CaO2 (calcium dioxide) (space group C2/c), self-localized hole; r2SCAN; trapping energy 1.00 eV; level above valence band 2.37 eV; distortion energy 1.37 eV; hopping barrier 0.39 eV